With detailed balance with unit sticking on RPBE//rev-vdW-DF2, we obtain for adsorbed CO₂ on Mo(110) (remark: the same calculation in rev-vdW-DF2 missed its lab check on binding energies) a log₁₀ of the desorption rate coefficient in s⁻¹ at 200 °C of 10.5, a log₁₀ of the desorption rate coefficient in s⁻¹ at 300 °C of 11.6 and a log₁₀ of the desorption rate coefficient in s⁻¹ at 400 °C of 12.3.
Calculations on an N atom (in C9H27N3Sn; bonded to 2 C and Sn) of reacted Sn(iPr)(NMe2)3 (turned into C9H27N3Sn (with H2 from the slab, on O)) on SiO₂(101) (α-cristobalite, single SiOH: 4.9 nm⁻²) (coverage 0.61 per nm²) with r2SCAN ΔSCF on r2SCAN+rVV10 geometries (remark: its lab check passed, but had no case like this; other products may be lower) yield a BE(N 1s) relative to E_vac of the surface prior to adsorption (single-line experimental calibration) of 403.97 eV.
Calculations on an O atom (bonded to 2 Ga and 1 Zn; 2.82 Å from the defect) at an O vacancy (charge +2; the missing O was bonded to 2 Ga and 1 Zn; nearest metals Ga at 2.2 Å, Zn at 2.3 Å, Ga at 2.6 Å, Zn at 3.0 Å and Ga at 3.3 Å) in InGaZnO₄ (amorphous, low density, 5.24 g/cm³) with HSE06 on r2SCAN geometries (remark: such values missed their lab check; a learned potential made the glass; the structure isn't a minimum in HSE06; includes a lasting rearrangement of the glass) yield a ¹⁷O quadrupole coupling constant (C_Q) of 5.75 MHz.
With ωB97M-V without VV10//ωB97X-D3(BJ), we obtain for gaseous InMe(dmp) (name: (3-dimethylaminopropyl)(methyl)indium) (remark: not checked against measurements) a mean static electronic polarizability ⟨α⟩ of 19.9 Å³.
With LAK on r2SCAN geometries, we obtain for an In atom (bonded to 5 O at 2.04 to 2.33 Å) in amorphous In-Ga-Zn-O (In:Ga:Zn = 3:1:2) (defect-free, quenched sample 2) (remark: such values missed their lab check, which had only other elements; a learned potential made the glass; the sign means little, as η is near 1) an indium-115 quadrupolar coupling C_Q of -110 MHz.
Calculations on the reaction CH3C(CH3)CHC(CH3)CH3* → Hdmpd* + H* on Ru(0001) (Hdmpd: 2,4-dimethyl-1,3-pentadiene) with harmonic transition-state theory on r2SCAN+rVV10//rev-vdW-DF2 (remark: the same calculation in rev-vdW-DF2 missed its lab check on barriers) yield a log10 of the forward rate constant in s⁻¹ at 200 °C of 9.4, a log10 of the forward rate constant in s⁻¹ at 300 °C of 10.0, a log10 of the forward rate constant in s⁻¹ at 400 °C of 10.5 and a log₁₀(k_−1/s⁻¹), reverse step, per site with θ = 1 for each reacting adsorbate, T = 300 °C of 3.7.
With PBEsol (partly with r2SCAN force constants) + T-matrix and Boltzmann transport, we obtain for the Hᵢ defect in Si (silicon) (charge +1, no free-carrier scattering) (remark: the same calculation in r2SCAN missed its lab check on dopants that give free carriers; rough, as an atom is too loosely held to be harmonic; rough, as it relaxed to another structure than r2SCAN's; that move may be an artifact of one k-point; rough, as its distortion may be an artifact of one k-point) a concentration of defects at which the phonon thermal conductivity at room temperature falls by 10% of 1.6e+19 per cm³ and a concentration of defects at which the phonon thermal conductivity at room temperature falls by 50% of 4e+20 per cm³.
With PBE0-D3(BJ)//ωB97X-D3(BJ), we obtain for the polar dissociation of an isolated GeO₂ molecule to GeO⁺ and O⁻ by electron impact (remark: not checked against measurements) a thermochemical reaction threshold ΔE(0 K) of 12.25 eV.
Calculations on an isolated neutral Ca–Tc atom pair (lowest electronic state found, relative to the separate atoms) with scalar-relativistic r2SCAN (remark: not checked against measurements; r2SCAN's free Tc atom has a configuration that isn't the lowest in CCSD(T)) yield an interaction energy at a separation of 1.5 Å of 9.529 eV, an interaction energy at a separation of 1.6 Å of 5.195 eV, an interaction energy at a separation of 1.8 Å of 1.223 eV, an interaction energy at a separation of 2 Å of -0.433 eV and an interaction energy at a separation of 2.2 Å of -1.094 eV.
With optB88-vdW//rev-vdW-DF2, we obtain for Mo((CH3)3CNH)(NH2) adsorbed on Mo/N-terminated β-Mo2N(001) (remark: the same calculation in rev-vdW-DF2 missed its lab check; the program warned about an electronic state) a ΔE_form (ref. Mo(s), CH₄(g), NH₃(g), H₂(g)) of 0.67 eV.
With DFT (PBEsol), we obtain for C-vacancy-assisted migration of C-site B in rocksalt titanium carbide [Fm3̄m] (path: the lowest for long-range travel) (remark: a rival form or path lies close; not checked against measurements) a migration energy Em at ΔV/V0 = -1.5% (hydrostatic) of 2.394 eV, a migration energy Em at ΔV/V0 = +1.5% (hydrostatic) of 2.165 eV, a migration energy at -2% biaxial strain in the (001) plane for the most favorable orientation of 2.415 eV, a migration energy at +2% biaxial strain in the (001) plane for the most favorable orientation of 1.945 eV, an activation energy for migration in the most favorable orientation, uniaxially stressed along [100] to -1% strain of 2.282 eV and an activation energy for migration in the most favorable orientation, uniaxially stressed along [100] to +1% strain of 2.207 eV.
Calculations on the reaction of adsorbed Al(C₂H₅) with adsorbed H to give adsorbed Al and adsorbed C₂H₆ on the Al/Rh-terminated (110) surface of RhAl with RPBE//rev-vdW-DF2 yield a ΔE‡ from the separately adsorbed reactants of 1.84 eV.